Task: estimate the r2SCAN+SOC result for a neutral gold self-interstitial (Au(i)) in Ga2Ag3Au8 (Cmmm, no. 65) (supercell size: 26 atoms, reference: pure elements) (remark: doubtful: it includes the strain energy of another functional's geometry).
Answer: formation enthalpy -0.36 eV

Q: What does PBEsol give for the (110) surface of K2Pd2CoS4 (Fmmm) (10.5 Å film)?
A: The specific surface energy is 0.80 J/m^2.

Q: What does r2SCAN give for Cd3Pb4S3Se4 (Cm, no. 8)?
A: The formation energy from the elements is -0.65 eV per atom.

Q: What does r2SCAN give for the neutral magnesium vacancy (VMg) in CuMgSi (P31m, no. 157) (27-atom simulation cell)?
A: The near-Fermi-level density of states (DOS, window half-width ≈ 0.4 eV) is 0.391 states/eV per atom.

Q: What does PET-MAD-S 1.6 (machine-learned potential) give for Zn substituting for Al (3-fold site) in Ga2AlN2As (P3m1) (1 in 6)?
A: The substitutional energy is 0.99 eV.

Task: estimate the r2SCAN result for a neutral oxygen interstitial (O(i)) in Cr5V3 (P4/mmm, no. 123) (Cr-rich case, periodic cell with 32 atoms).
Answer: formation enthalpy -1.33 eV

Task: estimate the PBEsol result for Ga4Au3CuSc4 (Pm, no. 6).
Answer: cell volume per atom 17.4 Å³ per atom

Task: estimate the HSE06 result for cadmium replacing antimony (CdSb) in ordered TiP0.5Sb0.5 (P63/mmc, no. 194) (doped with 25% cadmium).
Answer: near-Fermi-level density of states (DOS, window half-width ≈ 0.4 eV) 0.402 states/eV per atom

Task: estimate the r2SCAN result for a neutral Li vacancy in Rb2NaLiTe2 (P-4m2) (24-atom cell, from the pure elements).
Answer: formation enthalpy 2.63 eV

Task: estimate the HSE06 result for a film with its surfaces parallel to the (100) planes of AlZnAu2La (roughly 8 Å in thickness, outermost Al sites occupied by Si).
Answer: near-Fermi-level density of states (DOS, window half-width ≈ 0.2 eV) 0.420 states/eV per atom

Q: What does r2SCAN give for the neutral indium vacancy (VIn) (next to 4 Sb) in ordered In0.5Al0.5As0.25Sb0.75 (Pm, no. 6) (supercell size: 32 atoms, reference: pure elements)?
A: The formation enthalpy is 2.40 eV.

Q: What does rev-vdW-DF2 give for Te4Bi3AsCl4 (Cm) (remark: doubtful: it includes the strain energy of another functional's geometry)?
A: The formation energy from the elements is -0.63 eV per atom.

Q: What does HSE06 give for the (110) surface of Ti3Al7 (C2/m) (3.7 Å film) (remark: doubtful: it includes the strain energy of another functional's geometry)?
A: The specific surface energy is 1.87 J/m^2.

Q: What does HSE06 give for Al2PBi (I-42d)?
A: The elastic stiffness constant C44 is 49.04 GPa, the Poisson's ratio (Voigt–Reuss–Hill average) is 0.259, the polycrystalline longitudinal sound velocity is 4.900 km/s, the isotropic aggregate V_S is 2.795 km/s and the Debye temperature from elastic wave velocities is 314.5 K.

Q: What does PBEsol give for a neutral Zn-on-Pd antisite in LaPdZnGe2 (I-4m2) (25-atom cell) (remark: doubtful: the average over energy may be far from the value at the Fermi level itself, and can even change the other way)?
A: The near-Fermi-level density of states (DOS, window half-width ≈ 0.4 eV) is 0.271 states/eV per atom.

Q: What does HSE06 give for the neutral copper vacancy (VCu) (5-fold site) in ZnCu3Ca2Ge4 (P-4m2, no. 115) (supercell size: 30 atoms, reference: pure elements) (remark: doubtful: it includes the strain energy of another functional's geometry)?
A: The formation enthalpy is 0.81 eV.

Q: What does PBEsol give for tellurium replacing arsenic (TeAs) (site 1 of 2) in Ga4As3Bi (C2, no. 5) (site fraction 1/18) (remark: doubtful)?
A: The substitutional energy is 0.31 eV.

Task: estimate the HSE06 result for antimony replacing tin (SbSn) (next to 1 Si and 3 Sn) in Si7Ge3Sn4 (P1, no. 1) (site fraction 1/8).
Answer: calculated energy of the lowest unoccupied state relative to the highest occupied state 0.000 eV

Q: What does r2SCAN+SOC give for InPt2Y (P21/m, no. 11) (remark: doubtful)?
A: The near-Fermi-level density of states (DOS, window half-width ≈ 0.2 eV) is 0.504 states/eV per atom.

Q: What does HSE12 give for the Eu2CN2Cl2 (100) surface (C2/m, no. 12) (14.2 Å thin film)?
A: The ionization potential (IP) is 3.30 eV.

Q: What does BEEF-vdW give for the (11-20) surface of SrGeF6 (R-3m) (10.7 Å film) (remark: doubtful: it includes the strain energy of another functional's geometry)?
A: The specific surface energy is 0.22 J/m^2.

Task: estimate the r2SCAN result for the Nb5Te (010) surface (Cmmm, no. 65) (20.6 Å thin film).
Answer: near-Fermi-level density of states (DOS, window half-width ≈ 0.2 eV) 0.822 states/eV per atom

Q: What does LDA give for neutral antisite nitrogen on the phosphorus sublattice (NP) in InB4N4P (R3m, no. 160) (supercell size: 40 atoms, reference: pure elements) (remark: doubtful: it includes the strain energy of another functional's geometry)?
A: The formation enthalpy is -1.53 eV.

Q: What does HSE06 give for AlCuSTe (Ama2, no. 40)?
A: The calculated bandgap energy is 0.68 eV.